First-principles data

With r2SCAN, we obtain for CdInMn (Pmmm) a volume of 22.5 Å³/atom.